DFT results

formula & space group & system & method & change in relaxed ideal work of fracture per H atom (energy at the new surface minus that in the bulk, negative if embrittling) [eV] & relative shift of the relaxed separation work from the pure-crystal value [%] \\
\hline
ruthenium metal & P63/mmc & cleavage fracture along a (0001) sheet of H_i defects, H areal density 5.26 nm⁻², i.e. 1 per 3 in-plane primitive cells, uncharged cell, interlayer spacing 2.13 Å at the cut & r2SCAN & -1.04 & -15.3 \\